Formula, Space group, System, Method, Remark, Calculated band gap [eV], observed
Ti₄FeS₄, "I4/m, No. 87", -, HSE06, -, 0.0, -
Cu₂O₃ (dicopper trioxide), "Fdd2, No. 43", -, PBE0, doubtful, 2.2, -
TiV₃C₄, "Pmm2, No. 25", -, v2-sregTM, -, 0.0, -
GaGe₂SbSe₅, "P3m1, No. 156", lattice parameters set to ScGe₂SbSe₅ values, HSE06, -, 0.0, -
NbMoN, "P4/nmm, No. 129", -, WC, -, 0.0, -
ZrTaSi, I4/mmm, +3% shear strain between [001] and [100], SG4, -, 0.0, -
Sc₂S₂Te, "Immm, No. 71", "(100) in-plane biaxial strain of +4.5%, no out-of-plane cell relaxation", HSE06, -, 1.6, -
CoNi3, R-3m, -, PBEsol+DMFT, -, 0.0, -
CsOsF₆ (cesium hexafluoroosmate(V)), "R3̄m, No. 166", +2.4% [11̄00]/[112̄0] shear strain, HSE06, -, 3.7, -
HfSeH₂, "I4mm, No. 107", -, WC, -, 0.4, -
GaN (gallium(III) nitride), "R3m, No. 160", +0.8% isotropic strain within the (0001) plane, LDA, -, 1.7, "unstrained GaN (wurtzite, P63mc): band gap 3.39 eV (298 K)"
Al₅PSb₄, "I4̄, No. 82", -, B3PW91, -, 2.2, -
Al2BP3, P3m1, +3% uniaxial strain along [0001], GW (G0W0@HSE06), -, 1.9, -
Ga₂BAs₃, "I4̄m2, No. 119", +3% isotropic strain within the (001) plane, HSE12, -, 1.4, -
K₃NbSeTe₃, "R3m, No. 160", -, AM05, -, 1.1, -
La₃SbBiAs, "C2/c, No. 15", 1 GPa, HISS+SOC, -, 0.0, -
ZnAl₂O₄ (zinc aluminate), "Cmcm, No. 63", -, PBEsol+D3, -, 3.7, -
HgGa₄Sb₄Te, "R3m, No. 160", uniaxially strained by +1% along [112̄0], rVV10, -, 0.0, -
Ca₂Co₂CSi, "C2/m, No. 12", -, HISS, -, 0.0, -
Zn₂SO, "Pmc2₁, No. 26", -, r2SCAN-L, -, 1.3, ZnO0.5S0.5 (alloy): band gap 2.6 eV (films by pulsed laser deposition and ALD)
TiSi₃O₈, "Cmmm, No. 65", -, PBEsol0, -, 4.3, -
Al₂PAs, "P3m1, No. 156", -, r2SCANh, -, 2.6, -
BiSb3, R-3m, -, HISS, -, 0.0, -
TiHfNi, "Fmmm, No. 69", -, HSE06, -, 0.0, -